HISS run on Sr3Al2Cd4 (space group C2/m, No. 12) finished: V/N = 29 Å^3/atom
r²SCAN run on Ba4TiRuO8 (space group Cmmm), -1.5% uniaxial strain along [010], other dimensions held finished: maximum atom-resolved spin moment = 1.412 μB, energy relative to the unstrained structure = 2.493 meV atom⁻¹, uniaxial stress (+ tensile, − compressive) = -3.100 GPa
PBEsol run on HfNiSi3 (space group P2/m) finished: N(E) within ~0.2 eV of E_F = 0.185 states/eV per atom
M06-SX run on BeHg3S4 (space group P-43m, No. 215), (001)-plane biaxial strain: +2.4%, cell clamped out of plane finished: calculated band-gap energy = 1.4 eV
r²SCAN run on ZnSnH6 (space group R-3) finished: calculated band-gap energy = 0.0 eV
PBEsol run on Pt4NiGa (space group Cmmm, No. 65), AFM, alternating (001) planes finished: total magnetic moment per atom = 0.0 Bohr magnetons per atom
vdW-DF-cx run on PbB2Te4 (space group I422) (remark: doubtful: it includes the strain energy of another functional's geometry) finished: enthalpy of formation = 0.1 eV/atom
HSE06 run on BaAg2InSe4 (space group I-42m, No. 121) finished: N(E) within ~0.2 eV of E_F = 0.269 states/eV per atom
HSE06 run on LaCu3Sb2 (space group P-3m1, No. 164) finished: calculated band-gap energy = 0.0 eV
TASK run on ordered MgSe0.125Te0.875 (space group Fmm2, No. 42), under biaxial strain of +0.75% in the (100) plane (remark: doubtful) finished: CBM effective mass = 0.34 m0
AM05 run on CoGaAl2 (space group Cmcm, No. 63) (remark: doubtful: it includes the strain energy of another functional's geometry) finished: enthalpy of formation = -0.3 eV/atom
LDA run on Ga2STe2 (space group Imm2, No. 44), (100)-plane biaxial strain: +1.5%, cell clamped out of plane finished: CBM effective mass = 0.15 m0